Calculated properties

Crystal  Symmetry  Theory  Mean distance from the Li site to its 4 nearest neighbours [Å]
CdLi$_{2}$SiS$_{2}$Se$_{2}$  C2, #5  HSE  2.472